Computed values

## low-density non-crystalline InGaZnO₄ (mass density 5.53 g/cm³), O atom (of a hydroxyl; neighbours Zn at 2.05 Å (which has 4 O), In at 2.12 Å (5 O); H at 0.967 Å; 0.97 Å from the defect) at interstitial H (charge +1; as a hydroxyl; nearest metals In at 2.5 Å, Zn at 2.6 Å, Zn at 2.8 Å, Ga at 2.9 Å and Zn at 3.2 Å)
r2SCAN meta-GGA results
remark: not checked against measurements; a learned potential made the glass; without the cell's charged background, about 0.2 eV higher per unit of positive charge; with the core hole its sign may differ
initial-state chemical shift of the O 1s binding energy from its mean in the defect-free film: 0.78 eV
initial-state contribution to the O 1s binding energy shift, referenced to the same atom with no defect present: 1.49 eV